Computed values

Ba2PdGa3 [Pmm2] was studied in r2SCAN, where its net spin moment equals 0.00 μ_B/atom. Li₅O₅Tc [C2/m] was studied in r2SCAN, where its net spin moment equals 0.00 μ_B/atom. Within r2SCAN, Au₃Cu₄Mn [Pmma] is found to have a net spin moment of 0.00 μ_B/atom. Within r2SCAN, B₂EuO₆Rb₃ [Pnnm] is found to have a net spin moment of 0.50 μ_B/atom. antiperovskite AgMn₃N was studied in r2SCAN, where its net spin moment equals 2.19 μ_B/atom. Within r2SCAN, Co2PdPt9 [P4/mmm] is found to have a net spin moment of 0.58 μ_B/atom. ScCrB4 [Pbam] was studied in r2SCAN, where its net spin moment equals 0.00 μ_B/atom. Within r2SCAN, As₂CoFeLa [I4̄m2] is found to have a net spin moment of 0.00 μ_B/atom. ZrNbO4 [P21/c] was studied in r2SCAN, where its net spin moment equals 0.00 μ_B/atom. CaLa3Ir [C2] was studied in r2SCAN, where its net spin moment equals 0.07 μ_B/atom. Within r2SCAN, F₈RbRuTl₂ [P2/m] is found to have a net spin moment of 0.00 μ_B/atom. Within r2SCAN, Eu₅Nb₄O₁₅ [P3̄m1] is found to have a net spin moment of 0.29 μ_B/atom. RaLaCoIrO6 [P1] was studied in r2SCAN+U, where its net spin moment equals 0.00 μ_B/atom. Bi₂RuSc₈ [Immm] was studied in r2SCAN, where its net spin moment equals 0.00 μ_B/atom. PuS₂Th [R3̄m] was studied in r2SCAN, where its net spin moment equals 0.00 μ_B/atom. Na₂O₈PbRu₃ [R3m] was studied in r2SCAN, where its net spin moment equals 0.00 μ_B/atom. Co₂La₂Te [P6₃/mmc] was studied in r2SCAN, where its net spin moment equals 0.45 μ_B/atom. Within r2SCAN+rVV10, Ag₂MnSnTe₄ [Pmn2₁] is found to have a net spin moment of 0.00 μ_B/atom. CaCeCl₆Na [P3̄1c] was studied in r2SCAN+U, where its net spin moment equals 0.11 μ_B/atom. MnSc₆Zn₅ [Immm] was studied in r2SCAN, where its net spin moment equals 0.24 μ_B/atom. Tutton salt Tl₂Cu(SO₄)₂·6H₂O was studied in r2SCAN, where its net spin moment equals 0.03 μ_B/atom. As₃GdZn₃ [P6₃/mmc] was studied in r2SCAN, where its net spin moment equals 0.00 μ_B/atom. NaRuF5 [C2/c] was studied in r2SCAN, where its net spin moment equals 0.00 μ_B/atom. Within r2SCAN+rVV10, Br₄CaPu [C2/m] is found to have a net spin moment of 1.00 μ_B/atom. Within r2SCAN, Ba3Tc2O7 [I4/mmm] is found to have a net spin moment of 0.00 μ_B/atom. CuLa₂O₆Zn [R3̄] was studied in r2SCAN, where its net spin moment equals 0.10 μ_B/atom. InNbNi₁₄ [P4/mmm] was studied in r2SCAN, where its net spin moment equals 0.00 μ_B/atom. B₇CrHf₃ [Cmcm] was studied in r2SCAN, where its net spin moment equals 0.00 μ_B/atom. Within r2SCAN+U, MgO₂₅Ti₁₄ [C2/c] is found to have a net spin moment of 0.00 μ_B/atom. InSc₂Zn [Fm3̄m] was studied in r2SCAN, where its net spin moment equals 0.04 μ_B/atom. Within r2SCAN, K2AgS8O26 [P-1] is found to have a net spin moment of 0.03 μ_B/atom. CeCl₈CuK₂ [P1̄] was studied in r2SCAN+rVV10, where its net spin moment equals 0.00 μ_B/atom.